First-principles data

When an O atom (bonded to 1 In and 3 Zn; 3.38 Å from the defect) at an O vacancy (charge +2; the missing O was bonded to 1 In, 1 Ga and 1 Zn; nearest metals Ga at 2.1 Å, In at 2.5 Å, Zn at 2.5 Å, In at 3.3 Å and Ga at 3.4 Å) in amorphous InGaZnO4 of low density (4.75 g/cm³) is calculated with r²SCAN (remark: such values missed their lab check; a learned potential made the glass), the quadrupole coupling C_Q of ¹⁷O is -1.48 MHz and the field-gradient asymmetry η is 0.46.
We ran r²SCAN on an O atom (bonded to 2 In and 2 Ga; 3.88 Å from the defect) at interstitial H (charge -1; as a hydroxyl; nearest metals In at 2.8 Å, In at 2.8 Å, In at 2.9 Å, In at 3.0 Å and In at 3.1 Å) in amorphous In-Ga-Zn oxide (In:Ga:Zn = 2:1:1) (remark: such values missed their lab check; a learned potential made the glass; it may ionize in a larger cell; metals trap two of the electrons, and in HSE06 such forms are almost never as stable as charge +1; includes a lasting rearrangement of the glass) and found that its quadrupole coupling C_Q of ¹⁷O is -3.54 MHz and its field-gradient asymmetry η is 0.13.
When an O atom (bonded to 1 In and 3 Zn; 2.51 Å from the defect) at an O vacancy holding one H (charge -1; as H on metal; the missing O was bonded to 2 In and 2 Zn; nearest metals In at 1.6 Å, In at 1.9 Å, In at 2.5 Å, Zn at 2.5 Å and Zn at 2.8 Å) in amorphous InGaZnO_x (In/Ga/Zn molar ratio 5/1/6) is calculated with HSE06 on r2SCAN geometries (remark: such values missed their lab check; a learned potential made the glass; it may ionize in a larger cell; metals trap two of the electrons, and in HSE06 such forms are almost never as stable as charge +1; includes a lasting rearrangement of the glass), the quadrupole coupling C_Q of ¹⁷O is 2.42 MHz.
When an O atom (bonded to 3 In and 1 Ga; 3.85 Å from the defect) at an O vacancy holding two H (charge +2; as one H on metal and a hydroxyl; the missing O was bonded to 4 In; nearest metals In at 2.1 Å, In at 2.2 Å, In at 2.3 Å, In at 2.6 Å and In at 3.6 Å) in amorphous In-Ga mixed oxide with a molar In-to-Ga ratio of 2:1 is calculated with HSE06 on r2SCAN geometries (remark: such values missed their lab check; a learned potential made the glass), the quadrupole coupling C_Q of ¹⁷O is -1.98 MHz.
We ran r²SCAN on an O atom (bonded to 3 In and 1 Ga; to 2 In and 1 Ga without the defect; 2.39 Å from the defect) at an O vacancy holding two H (charge 0; as two H on metals; the missing O was bonded to 2 In and 2 Ga; nearest metals Ga at 2.1 Å, In at 2.1 Å, Ga at 2.2 Å, In at 2.5 Å and Ga at 3.3 Å) in amorphous In-Ga oxide (In:Ga = 3:1) (remark: such values missed their lab check; a learned potential made the glass) and found that its quadrupole coupling C_Q of ¹⁷O is 2.24 MHz and its field-gradient asymmetry η is 0.17.
When an O atom (bonded to 3 Ga; 3.46 Å from the defect) at interstitial H (charge -1; as a hydroxyl; nearest metals Ga at 2.4 Å, Ga at 2.7 Å, Ga at 2.8 Å, Ga at 2.9 Å and Ga at 3.1 Å) in amorphous Ga2O3 (a-Ga2O3) is calculated with r²SCAN (remark: such values missed their lab check; a learned potential made the glass; metals trap two of the electrons, and in HSE06 such forms are almost never as stable as charge +1), the quadrupole coupling C_Q of ¹⁷O is 4.19 MHz and the field-gradient asymmetry η is 0.45.
We ran r2SCAN with semicore states on an O atom (bonded to 1 In and 2 Ga at 1.86 to 2.35 Å) in amorphous In-Ga-Zn oxide (In:Ga:Zn = 2:1:2) (defect-free, quenched sample 2) (remark: such values missed their lab check; a learned potential made the glass) and found that its quadrupole coupling C_Q of ¹⁷O is -2.84 MHz.
We ran HSE06 on r2SCAN geometries on an O atom (bonded to 1 Ga and 3 Zn; 3.48 Å from the defect) at interstitial H (charge -1; as H on metal; nearest metals Ga at 1.6 Å, Ga at 2.4 Å, Zn at 2.5 Å, Zn at 3.0 Å and In at 3.5 Å) in amorphous InGaZnO_x (In/Ga/Zn molar ratio 2/2/1) (remark: such values missed their lab check; a learned potential made the glass; usually not the lowest form at this charge; includes a lasting rearrangement of the glass; the sign means little, as η is near 1) and found that its quadrupole coupling C_Q of ¹⁷O is 3.16 MHz.
When an O atom (bonded to 1 In and 3 Ga at 1.85 to 2.58 Å) in amorphous In-Ga oxide (In:Ga = 1:1) (defect-free, quenched sample 2) is calculated with r2SCAN with semicore states (remark: such values missed their lab check; a learned potential made the glass), the quadrupole coupling C_Q of ¹⁷O is -4.33 MHz.